We ran rev-vdW-DF2 on the bond scission step SiH2Cl2* → SiHCl2* + H* on the Ni/Si-terminated (111) facet of NiSi at an initial coverage of 6.9 Cl* per nm² (1.16 nm² of surface per periodic cell) and found that its length of the breaking Si-H bond in the transition state is 2.00 Å, its magnitude of the TS imaginary frequency with the slab atoms held fixed is 392 cm-1, its net atomic Bader charges summed over the adsorbate in the transition state is -0.05 e and its ΔE_ZPE‡ for the forward reaction is -0.07 eV.

When a Pt substitutional on Ti in tetragonal SrTiO3 (space group No. 140) (charge 0, atom: O with 1 Ti at 1.94 Å, 1 Pt at 1.99 Å and 4 Sr at 2.66 to 2.89 Å, 2.0 Å from the defect) is calculated with HSE06 ΔSCF on r²SCAN geometries (remark: such values missed their lab check), the ΔEB(O 1s) relative to the same site in the perfect lattice is 0.47 eV and the O 1s BE shift referenced to the mean over O sites in the pristine host is 0.47 eV.

We ran r2SCAN on an O atom (bonded to 1 In, 1 Ga and 2 Zn; 3.12 Å from the defect) at interstitial H (charge +1; as a hydroxyl; nearest metals Ga at 2.2 Å, Zn at 2.4 Å, Zn at 2.6 Å, Ga at 2.9 Å and In at 2.9 Å) in amorphous In-Ga-Zn oxide (In:Ga:Zn = 2:1:3) (remark: not checked against measurements; a learned potential made the glass; without the cell's charged background, about 0.2 eV higher per unit of positive charge; with the core hole its sign may differ) and found that its initial-state contribution to the O 1s binding energy shift from the average over O atoms in the defect-free film is 0.27 eV and its O 1s BE shift (initial state only, same atom, defective minus pristine) is -0.06 eV.

When F on O's site next to Zn on In's site in bixbyite In2O3 (space group Ia-3) (in its lowest form at each charge) is calculated with DD-r²SCAN (remark: not checked against measurements), the lowest eigenvalue of the elastic dipole tensor in charge state 0 (positive for lattice expansion) is -4.7 eV, the P2 (q = 0), elastic dipole tensor eigenvalue with P1 ≤ P2 ≤ P3 (positive for expansion) is -2.0 eV and the largest principal value of the elastic dipole tensor in charge state 0 (positive for lattice expansion) is -1.7 eV.

We ran r²SCAN+rVV10 on a 2-atom Zn cluster on 4H-SiC(0001), with one H on each top Si atom (lowest form found, unreacted with the surface) (remark: this method missed its lab check) and found that its energy gain per atom on clustering of isolated adatoms (positive if clustering is favorable) is 0.07 eV, its ΔE for detaching one adatom to infinite separation on the surface is 0.14 eV, its energy per atom relative to the bulk metal is 1.53 eV and its binding energy per atom relative to free atoms (positive = bound) is 0.16 eV.

When SnO2 (P42/mnm) with I on 3.12% of the O sites (1.7×10²¹ cm⁻³) (periodic array of neutral dopants, at the undoped r2SCAN lattice, site symmetry m, no spin-orbit coupling) is calculated with LAK on r²SCAN geometries (remark: the same calculation in HSE06 missed its lab check; the host is distorted throughout the cell; another form is close in energy, and other methods may prefer it; the Fermi level is uncertain), the Fermi level position above the VBM is 3.912 eV and the increase in the optical absorption threshold energy is 1.960 eV.

We ran r²SCAN+rVV10//rev-vdW-DF2 on the reaction SiH3CH3* → SiH2CH3* + H* on Ru/Si-terminated CsCl-type RuSi(110) with 6.2 CO per nm² preadsorbed (0.97 nm² of surface per periodic cell) (remark: the same calculation in rev-vdW-DF2 missed its lab check on clean surfaces' barriers) and found that its transition-state energy relative to the separately adsorbed products is 1.06 eV, its ETS − E(gas-phase reactant) is -0.59 eV and its coverage-induced shift of the transition-state energy from its clean-surface value, both relative to the gas phase is 0.82 eV.

We ran RPBE on a single Co adatom on fcc Co(111) (remark: the same calculation in r2SCAN+rVV10 missed its lab check on barriers) and found that its lowest hopping diffusion barrier is 0.128 eV.